Q: What does r²SCAN give for an O atom (bonded to 2 Ga and 2 Zn; 3.60 Å from the defect) at an O vacancy holding one H (charge -1; as H on metal; the missing O was bonded to 1 In, 1 Ga and 2 Zn; nearest metals Zn at 1.8 Å, In at 2.0 Å, Ga at 2.2 Å, Zn at 2.3 Å and In at 3.4 Å) in a-InGaZnO4 obtained at a quenching rate of 270 K ps⁻¹ (remark: not checked against measurements; a learned potential made the glass; it may ionize in a larger cell; metals trap two of the electrons, and in HSE06 such forms are almost never as stable as charge +1; includes a lasting rearrangement of the glass; without the cell's charged background, about 0.2 eV higher per unit of positive charge; with the core hole its sign may differ)?
A: The initial-state O 1s core-level binding energy shift relative to the O average in the defect-free film is 0.06 eV and the initial-state chemical shift of the O 1s XPS binding energy from the same atom's defect-free value is -0.18 eV.

Task: estimate the r²SCAN result for an O atom (bonded to 4 In; 3.84 Å from the defect) at interstitial H (charge +1; as a hydroxyl; nearest metals In at 2.5 Å, In at 2.7 Å, Zn at 2.8 Å, In at 2.9 Å and In at 3.0 Å) in amorphous oxide with a metal composition of In:Ga:Zn = 5:1:3 (remark: not checked against measurements; a learned potential made the glass; without the cell's charged background, about 0.2 eV higher per unit of positive charge; with the core hole its sign may differ).
Answer: initial-state O 1s core-level binding energy shift relative to the O average in the defect-free film 0.51 eV and initial-state chemical shift of the O 1s XPS binding energy from the same atom's defect-free value -0.01 eV

Task: estimate the r²SCAN result for an O atom (bonded to 2 In and 1 Zn; 3.04 Å from the defect) at interstitial H (charge -1; as H on metal; nearest metals In at 1.7 Å, In at 2.2 Å, Zn at 2.3 Å, Zn at 3.4 Å and In at 3.5 Å) in amorphous oxide with a metal composition of In:Ga:Zn = 10:1:1 (remark: not checked against measurements; a learned potential made the glass; usually not the lowest form at this charge; includes a lasting rearrangement of the glass; without the cell's charged background, about 0.2 eV higher per unit of positive charge; with the core hole its sign may differ).
Answer: initial-state O 1s core-level binding energy shift relative to the O average in the defect-free film -0.24 eV and initial-state chemical shift of the O 1s XPS binding energy from the same atom's defect-free value 0.23 eV

Task: estimate the r²SCAN result for an O atom (bonded to 2 In and 2 Ga; 3.96 Å from the defect) at an O vacancy (charge 0; the missing O was bonded to 3 In and 1 Ga; nearest metals Ga at 1.4 Å, In at 1.8 Å, In at 2.3 Å, In at 2.9 Å and Ga at 3.7 Å) in amorphous oxide with a metal composition of In:Ga:Zn = 3:2:1 (remark: not checked against measurements; a learned potential made the glass; the structure isn't a minimum in HSE06; with the core hole its sign may differ).
Answer: initial-state O 1s core-level binding energy shift relative to the O average in the defect-free film 0.44 eV and initial-state chemical shift of the O 1s XPS binding energy from the same atom's defect-free value 0.02 eV